Crystal  Symmetry  Functional  Result
Br1 Cl4 N1 Sc4  C2/m  DFT-r2SCAN  absorptive part of the interband relative permittivity at 0.5 eV 0.66; absorptive part of the interband relative permittivity at 0.75 eV 10; absorptive part of the interband relative permittivity at 1 eV 6.8; absorptive part of the interband relative permittivity at 1.25 eV 6.2; absorptive part of the interband relative permittivity at 1.5 eV 8.5; absorptive part of the interband relative permittivity at 2 eV 8.4
RbBeVO4  Pna21  DFT-r2SCAN  c-axis electron effective mass 4.3 m_e; electron mass parallel to the a-axis 5.0 m_e; m_e* along b 5.2 m_e
C12H10Li2O6  C2/c  r²SCAN+rVV10  cell volume per atom 9.6 A^3/atom
Gd1 H1 O1 Se1  P21/m  DFT-r2SCAN  single-crystal elastic constant C11 148 GPa; single-crystal elastic constant C12 36.1 GPa; single-crystal elastic constant C13 45.5 GPa; single-crystal elastic constant C22 110 GPa; single-crystal elastic constant C23 33.8 GPa; single-crystal elastic constant C33 94.8 GPa